| crystal | symmetry | method | remark | E_form [eV per atom] | measured |
|---|---|---|---|---|---|
| tetragonal BiVO3 | P4mm, no. 99 | PBE | - | -1.7 | - |
| TiTaC | P3m1 | PET-OMat-S (machine-learned potential) | - | -0.6 | - |
| orthorhombic FeNiSi | Pnma, no. 62 | PBE | - | -0.4 | - |
| monoclinic In3AlSb2Bi2 | Cm, no. 8 | PET-OMat-S (machine-learned potential) | - | 0.0 | - |
| triclinic CuMnRh2F12 | P-1, no. 2 | AM05 | not the ground state; doubtful: it includes the strain energy of another functional's geometry | -1.7 | - |
| tetragonal Ca3ZrTi2O9 | P4/mmm, no. 123 | PBEsol | - | -3.2 | - |
| Na2Mg5Sn3 | I4/mmm | LDA | - | -0.2 | - |
| NiIn2 | P-3m1 | r²SCAN+rVV10 | doubtful: it includes the strain energy of another functional's geometry | 0.1 | - |
| Mn3Co2NiGe6 | Cmmm | PBEsol | - | -0.2 | - |
| tetragonal WGeO4 | I-4m2, no. 119 | PBEsol | - | -1.8 | - |
| rock-salt TiN | Fm-3m | MS2 | - | -1.8 | formation enthalpy = -338 kJ/mol, or -1.75 eV/atom (rock-salt (B1), 293 K) |
| tetragonal HfZr2TiO8 | P-4m2, no. 115 | SevenNet-0 (machine-learned potential) | - | -3.3 | - |
| ThB12 | Fm-3m | r²SCAN+SOC | - | -0.3 | - |
| TaTiN2 | Imm2 | PW91 | - | -1.5 | - |
| trigonal Pb3C2Ge | P3m1, no. 156 | rev-vdW-DF2 | - | 1.2 | - |
| ZnPbSeTe | P3m1 | r2SCAN | - | -0.5 | - |